{"formula": "(100)-oriented ZrTi2N3 surface", "sg": "C2/m, monoclinic", "case": "d_slab = 6.5 Å", "xc": "DFT-PBEsol", "γ_surf [J m-2]": 1.31}
{"formula": "LiH", "sg": "Fm-3m", "case": "(001) surface, 22.1 Å film", "xc": "rSCAN", "γ_surf [J m-2]": 0.36}
{"formula": "(001)-oriented rock salt titanium nitride surface", "case": "d_slab = 8.4 Å", "xc": "MEAM (force field)", "γ_surf [J m-2]": 1.77}
{"formula": "(110)-oriented WGeSi surface", "sg": "I4mm, tetragonal", "case": "d_slab = 4.6 Å", "xc": "DFT-PBE", "γ_surf [J m-2]": 1.86}